Computed values

second transition state in the aqueous cleavage of the Si-H bond of Si(OSiH3)2(SiH3)-H (a cluster model of silicon's native oxide) by F⁻ with NH4⁺, 3 further explicit waters, etchant at 1 mol/L, its parts already together, associative path; at this point: Si-N forms, Si-H breaks and H transfer | ωB97M-V/SMD//B3LYP-D4 | Si-H Wiberg bond order (bond to the leaving group) 0.19 | IAO net charge q(Si) of the central atom 1.48 e | IAO atomic charge on the departing H atom -0.31 e